Computed values

At the r2SCAN+D3(BJ) level, magnesium iodide in P42/nmc shows a density of 3.832 g/cm^3, a mean nearest-neighbor separation of 2.740 Å, an a-axis lattice constant of 4.336 Å, a cell parameter along the c axis of 12.82 Å and an average distance from the Mg site to its 4 nearest neighbors of 2.740 Å. Experimentally, MgI2 (P-3m1) has a density of 4.43 g/cm³ (observed density).

At the rVV10 level, zinc chloride in R-3m shows a density of 3.489 g/cm^3, a mean nearest-neighbor separation of 2.497 Å, an a-axis lattice constant of 3.602 Å, a cell parameter along the c axis of 17.32 Å and an average distance from the Zn site to its 6 nearest neighbors of 2.497 Å. In experiments on ZnCl2 (phase not stated), the density is 2.907 g/cm³ (298 K).

At the PBE+D3(BJ) level, WSSe in P-3m1 shows a density of 8.769 g/cm^3 and a mean nearest-neighbor separation of 2.452 Å.

According to PBE+D3(BJ), the bismuth aluminum oxide BiAlO3 in Pmm2 has a density of 7.688 g/cm^3, a mean nearest-neighbor separation of 2.002 Å, an a-axis lattice constant of 3.001 Å, a length of lattice vector b of 3.932 Å, a cell parameter along the c axis of 5.197 Å and an average distance from the Al site to its 6 nearest neighbors of 1.970 Å. Measurements on BiAlO3 (perovskite, R3c) find a density of 8.201 g/cm³ (from unit-cell volume).

According to PBE, the scandium gallium zinc oxide ScGaZnO4 in R3m has a density of 4.971 g/cm^3, a mean nearest-neighbor separation of 1.987 Å, an a-axis lattice constant of 3.307 Å, a cell parameter along the c axis of 25.83 Å and an average distance from the Sc site to its 6 nearest neighbors of 2.157 Å.

According to LDA, Pb2ZrRuO6 in Pmm2 has a density of 8.997 g/cm^3, a mean nearest-neighbor separation of 2.082 Å, an a-axis lattice constant of 3.994 Å, a length of lattice vector b of 8.077 Å, a cell parameter along the c axis of 4.021 Å and an average distance from the Ru site to its 5 nearest neighbors of 1.982 Å.

According to PBEsol, ScSbO4 in I41/amd has a density of 4.921 g/cm^3, a mean nearest-neighbor separation of 1.926 Å, an a-axis lattice constant of 6.844 Å, a cell parameter along the c axis of 6.647 Å and an average distance from the Sb site to its 4 nearest neighbors of 1.888 Å.

According to rev-vdW-DF2, CuGe2SnO5 in P3m1 has a density of 5.095 g/cm^3, a mean nearest-neighbor separation of 2.021 Å, an a-axis lattice constant of 3.174 Å, a cell parameter along the c axis of 15.22 Å and an average distance from the Cu site to its 3 nearest neighbors of 1.833 Å.